antipolar Pbca HfO₂ (100) slab in vacuum (6 cation layers), indices based on a 10.0 × 5.2 × 5.0 Å unit cell, +1.5% in-plane biaxial strain, no adsorbates
functional: r²SCAN+rVV10
remark: not checked against measurements; it may have no barrier to the lower form; only metastable
eff. coordination no., cation layer 1 from the surface, avg. of both faces: 5.3
eff. coordination no., cation layer 2 from the surface, avg. of both faces: 6.8
eff. coordination no., cation layer 3 from the surface, avg. of both faces: 6.9

freestanding (111)-oriented ZrO₂ thin film 10 cation layers thick, cut from the ferroelectric orthorhombic Pca2_1 phase, P ∥ c, 4 H₂O(ads) per face and 1 H⁺ transferred (+ face → − face) per 46 Å² cell
functional: r²SCAN+rVV10
remark: not checked against measurements
effective coordination number in cation layer 1, counted from the positively polarized surface: 6.9
effective coordination number in cation layer 2, counted from the positively polarized surface: 6.7
effective coordination number in cation layer 3, counted from the positively polarized surface: 6.8
effective coordination number in cation layer 4, counted from the positively polarized surface: 6.8
effective coordination number in cation layer 5, counted from the positively polarized surface: 6.8
effective coordination number in cation layer 6, counted from the positively polarized surface: 6.8